formula	symmetry	functional	mean atomic volume [A^3/atom]
CoInZnZr	F4̄3m, #216	r²SCAN-L	16.3